Computed values

a-InGaZnO4 (low density, 4.75 g/cc), O atom (neighbours Ga at 1.91 Å (which has 4 O), Zn at 2.07 Å (4 O), Zn at 2.09 Å (4 O), Zn at 2.12 Å (4 O)), pristine structure from quench run 1, 1 eV line broadening, absolute energy scale set by the measured peak of ZnO by r²SCAN with a full core hole (remark: such values missed their lab check; a learned potential made the glass) → onset of the O K-edge absorption (where the cross-section reaches 0.25 Mb) 532.04 eV, centroid of the O K-edge absorption (over 528 to 548 eV) 538.22 eV, peak energy of the O K-edge absorption (1st of 3 peaks) 534.1 eV, peak energy of the O K-edge absorption (2nd of 3 peaks) 537.2 eV, peak energy of the O K-edge absorption (3rd of 3 peaks) 539.1 eV